DFT (PBEsol) run on LiLa2AgO2S2 [P-4m2] (remark: doubtful) finished: mean electron effective mass = 0.39 electron masses
DFT (PBEsol) run on GaAlSTeSe [P1], -1% biaxial strain in the (100) plane finished: mean electron effective mass = 0.25 electron masses
r2SCAN meta-GGA run on Pb2HgSTeSe [Cm] finished: mean electron effective mass = 0.21 electron masses
mBEEF run on Pd2TeSeO6 [Cm], +1% axial strain in the [010] direction finished: mean electron effective mass = 0.96 electron masses
r²SCAN+D3(BJ)+SOC run on C6H3Br3 [C2/c] (remark: doubtful) finished: mean electron effective mass = 1.29 electron masses
HSE06+D3 run on C34H44 [P-1], under an applied pressure of 1.5 GPa finished: mean electron effective mass = 3.03 electron masses
DFT-LDA run on GeClI [Pnma], with the lattice vectors of SnClI finished: mean electron effective mass = 0.46 electron masses
HSE06 hybrid DFT run on Cd2Hg2STe3 [P3m1] (remark: doubtful: the gap is so narrow that the bands may be inverted) finished: mean electron effective mass = 0.04 electron masses
DFT (PBEsol) run on Mg3Hg5S8 [R3m], under an applied pressure of 3 GPa finished: mean electron effective mass = 0.06 electron masses
HSEsol run on C10H2F4O2S [P-1] finished: mean electron effective mass = 1.04 electron masses
HSE03 run on In2Ga2As3Sb [Fmm2] (remark: doubtful: the gap is so narrow that the bands may be inverted) finished: mean electron effective mass = 0.02 electron masses
r²SCAN+rVV10 run on Ge3SiC4 [P-6m2], +1% axial strain in the [11-20] direction finished: mean electron effective mass = 0.37 electron masses
r²SCAN+D4 run on MgZn3O4 [Pmc21], sheared by +3% between the [010] and [001] axes finished: mean electron effective mass = 0.25 electron masses
vdW-DF-cx run on Sb4SSe3Te2 [R3m] finished: mean electron effective mass = 0.21 electron masses
TASK run on Li4H16As3PC4O12 [P1] finished: mean electron effective mass = 0.83 electron masses
HSE06+D3 run on FeN3O3Br [P63mc], under an applied pressure of 1 GPa (remark: doubtful) finished: mean electron effective mass = 5.42 electron masses
HSE06 hybrid DFT run on CaAg2Se2 [P-3m1] finished: mean electron effective mass = 0.15 electron masses
rVV10 run on chloranil (C6Cl4O2), +1.5% equibiaxial strain in (001), other strain components zero (remark: doubtful) finished: mean electron effective mass = 3.81 electron masses
mBJ run on Al4PAsSb2 [Cm], +1.5% axial strain in the [001] direction (remark: doubtful) finished: mean electron effective mass = 0.39 electron masses
HISS run on CdSnO2 [Pmm2], at 8 GPa finished: mean electron effective mass = 0.28 electron masses
DFT (PBEsol) run on Ba2GeSe2S2 [P21/m], with the lattice vectors of Ba2SiSe2S2 finished: mean electron effective mass = 0.50 electron masses
r2SCAN meta-GGA run on CdAl4SbAs3Se [Pm], under biaxial strain of +1.5% in the (100) plane finished: mean electron effective mass = 0.12 electron masses
rSCAN run on ZnAl4Sb4S [R3m], on the lattice of ZnAl4As4S finished: mean electron effective mass = 0.23 electron masses
r2SCAN meta-GGA run on In2AlGaSe6 [P1], +0.75% axial strain in the [001] direction finished: mean electron effective mass = 0.19 electron masses
r2SCAN meta-GGA run on CaZrSe3 [Pnma], with the lattice vectors of SrZrSe3 finished: mean electron effective mass = 0.62 electron masses
N12 run on Ca4Ti3O10 [I4/mmm] finished: mean electron effective mass = 0.63 electron masses
DFT (PBEsol) run on stannite-type CuMn2InSe4 [I-42m], +1% strain along the [110] axis, no transverse cell relaxation finished: mean electron effective mass = 0.25 electron masses
TASK run on ZrMo2O8 [C2/m], +0.8% uniaxial strain along [001] finished: mean electron effective mass = 1.05 electron masses
mBJ run on Na2NiO2 [Immm], under biaxial strain of -1% in the (100) plane finished: mean electron effective mass = 2.09 electron masses
r2SCAN meta-GGA run on SnHg2ZnTe4 [R3m] finished: mean electron effective mass = 0.10 electron masses
DFT (PBEsol) run on ZnAl2O4 spinel [Fd-3m] finished: mean electron effective mass = 0.34 electron masses
rVV10 run on C12H8AuN5O3 [C2], +1.5% biaxial strain in the (001) plane, other dimensions held finished: mean electron effective mass = 3.48 electron masses